Computed values

When iron incorporated on the silicon sublattice in beta-SiC (3C polytype, charge +2, spin 1, about Td symmetry, nucleus: Si with 4 C at 1.88 to 1.89 Å, 5.34 Å from the atom with the most spin, mean of 12 alike) is calculated with DFT-HSE06 (remark: may be spin-contaminated; the isotropic part lacks core polarization), the isotropic ²⁹Si hyperfine coupling a is -1.25 MHz and the axial ²⁹Si hyperfine coupling b (A∥ = a + 2b) is -0.13 MHz.

We ran r²SCAN on HSE06 geometries on cobalt incorporated on the silicon sublattice in sinoite (Si2N2O) (charge 0, spin 5/2, about C1 symmetry, nucleus: Si with 1 O at 1.62 Å and 3 N at 1.71 to 1.73 Å, 2.98 Å from the atom with the most spin) (remark: the isotropic part lacks core polarization) and found that its isotropic ²⁹Si hyperfine coupling a is -1.66 MHz and its axial ²⁹Si hyperfine coupling b (A∥ = a + 2b) is -0.67 MHz.

We ran r²SCAN on HSE06 geometries on the indium–cobalt complex (In_Si–Co_i) in Si (charge 0, spin 1, about C3v symmetry, nucleus: Si with 4 Si at 2.36 to 2.39 Å and 1 Co at 2.73 Å, 2.73 Å from the atom with the most spin, mean of 3 alike) (remark: the isotropic part lacks core polarization) and found that its isotropic ²⁹Si hyperfine coupling a is -7.69 MHz and its axial ²⁹Si hyperfine coupling b (A∥ = a + 2b) is 0.81 MHz.

We ran PBEsol on HSE06 geometries on Ga on Ge's site next to Si on Ge's site in rutile GeO2 in P42/mnm (charge +1, spin 1, about Cs symmetry, nucleus: Si with 6 O at 1.73 to 1.85 Å, part of the defect, 4.62 Å from the atom with the most spin) (remark: not a gapped ground state in this method; the isotropic part lacks core polarization) and found that its isotropic ²⁹Si hyperfine coupling a is 8.59 MHz and its axial ²⁹Si hyperfine coupling b (A∥ = a + 2b) is -0.13 MHz.